tetragonal Mg4Ag3Al in P4/mmm
functional: r²SCAN
N(EF): 0.28 per eV per atom